With MS0, we obtain for BrClI4Zr2 (Pm, monoclinic) (at 3 GPa) a calculated band gap of 0.0 eV.